First-principles data

Q: What does DFT-r2SCAN give for CaScRuO6 [P-31c, no. 163]?
A: The root mean square atomic displacement (Ca, ∥ c, 298 K) is 0.082 Å, the 298 K rms displacement ⟨u_⊥c²⟩^(1/2) of calcium atoms is 0.096 Å, the root mean square atomic displacement (Sc, ∥ c, 298 K) is 0.126 Å, the 298 K rms displacement ⟨u_⊥c²⟩^(1/2) of scandium atoms is 0.079 Å, the root mean square atomic displacement (Ru, ∥ c, 298 K) is 0.094 Å and the 298 K rms displacement ⟨u_⊥c²⟩^(1/2) of ruthenium atoms is 0.068 Å.

Task: estimate the r²SCAN+rVV10 and r²SCAN result for digallium pentatelluride [Cc, no. 9] (remark: signs depend on the cell's orientation).
Answer: piezoelectric stress constant (e11) 0.06 C/m2, piezoelectric stress constant (e12) -0.01 C/m2, piezoelectric stress constant (e13) -0.03 C/m2, piezoelectric stress constant (e15) -1.22 C/m2, piezoelectric stress constant (e24) -0.07 C/m2 and piezoelectric stress constant (e26) 0.00 C/m2

Q: What does r²SCAN+rVV10 and PBEsol+U give for MnSbS2Br [C2/m, no. 12]?
A: The total (electronic + ionic) dielectric constant is 30.1.

Task: estimate the DFT-r2SCAN result for IrSiSe [P21/c, no. 14].
Answer: rms vibrational amplitude of iridium along a single axis at T = 0 K 0.026 Å, rms vibrational amplitude of silicon along a single axis at T = 0 K 0.043 Å and rms vibrational amplitude of selenium along a single axis at T = 0 K 0.035 Å